Simulation summary

* Ta5HfN6 (space group P-6m2, No. 187): r2SCAN formation energy -1.33 eV/atom
* Si3C (space group Pmn21), -1% biaxial strain in the (100) plane: PBEsol V/N 14.4 Å3/atom
* Zn2LiNaAg2Se4 (space group C222, No. 21), same cell size and shape as K2NaLiZn2Se4: HSE06 calculated minimum direct band gap 1.251 eV
* LaY2O4I (space group P4/mmm): HSE06 calculated minimum direct band gap 3.407 eV, elastic modulus C11 175.8 GPa, elastic modulus C12 57.57 GPa, elastic modulus C13 18.19 GPa, elastic modulus C33 73.84 GPa, elastic modulus C44 -2.44 GPa
* WC-type molybdenum monocarbide, +1% (0001) biaxial strain: PET-OMAD-S (machine-learned potential) energy relative to the unstrained structure 3.983 meV per atom, average of the two in-plane principal stresses (tension taken as positive) 6.198 GPa
* AlZnLa (space group Imm2, No. 44): PBEsol formation energy -0.42 eV/atom
* MoN2 (space group P63/mmc): PET-OMat-S+D3(BJ) (machine-learned potential) mean κ_lat (T = 300 K) 161.8 W m⁻¹ K⁻¹, κL perpendicular to c at 300 K 168.0 W m⁻¹ K⁻¹, κph ∥ c at 300 K 149.5 W m⁻¹ K⁻¹, κl,avg (300 K, no isotope scattering) 244.3 W m⁻¹ K⁻¹
* CuNaBa4O6 (space group C2/m, No. 12): MACE-MPA-0 (machine-learned potential) bulk modulus K 67 GPa
* Ag3YGe (space group P4mm, No. 99): PET-MAD-S 1.6 (machine-learned potential) elastic modulus C44 34.13 GPa, ν_VRH 0.319
* Co3NiRu4 (space group Im-3m): LDA net magnetic moment μ 0.48 μB per atom
* NiAgP (space group F-43m, No. 216): OFR2 V/N 14.8 Å3/atom
* CoCuAl2 (space group P4/mmm), on the lattice of TiCuAl2: WC net magnetic moment μ 0.12 μB per atom
* Y2MgF8 (space group C2/m, No. 12), ε_[010] = -1.5%, uniaxial: r2SCAN energy relative to the unstrained structure 1.777 meV per atom, uniaxial stress (+ tensile, − compressive) -2.946 GPa
* wurtzite AlP (space group P63mc), +1% biaxial strain in the (0001) plane: LDA energy relative to the unstrained structure 2.406 meV per atom, average of the two in-plane principal stresses (tension taken as positive) 1.906 GPa
* Ru2Sc3Si (space group P4/mmm, No. 123): PBEsol frequency of the lowest Γ-point optical mode (negative values denote imaginary frequencies) 123.3 cm-1, phonon-limited basal-plane resistivity at 300 K 6.360 uOhm cm, c-axis ρe-ph at 300 K 20.28 uOhm cm, electron-phonon coupling parameter 0.213, mean free path of electrons at 300 K 18.99 nm
* SnHf2S2Se4 (space group P3m1, No. 156), +1.5% (0001) biaxial strain: HSE06+D3(BJ) V/N 23.4 Å3/atom
* chalcopyrite AgInS2 (space group I-42d), +2% uniaxial strain along [100]: PBEsol frequency of the lowest Γ-point optical mode (negative values denote imaginary frequencies) 32.62 cm-1
* SnGe5C2 (space group R3m, No. 160), +0.75% (0001) biaxial strain: GFN1-xTB (tight binding) V/N 19.7 Å3/atom
* PtAg3 (space group Pm-3m), at 2 GPa: HSE06 (remark: without LO-TO splitting) maximum zone-center phonon frequency (no LO-TO splitting) 180 cm-1
* SiGe3S4Se4 (space group P1): HSE06 highest Gamma-point phonon wavenumber of the calculated cell 521.4 cm-1, energy of mixing ΔE_mix (reference states: GeSSe and SiSSe, both in space group Cc) -1.608 meV per atom
* InRb2KF4 (space group Pm, No. 6): r2SCAN formation energy -2.62 eV/atom
* CoRuLaB2 (space group I-4m2, No. 119): LDA V/N 13.9 Å3/atom
* WV4Nb (space group F-43m, No. 216): LDA average DOS within approximately ±0.2 eV of the Fermi level 0.561 states/eV per atom
* Mo3Ru2Nb (space group Amm2, No. 38): PET-OMAD-S (machine-learned potential) (remark: without LO-TO splitting) maximum zone-center phonon frequency (no LO-TO splitting) 241 cm-1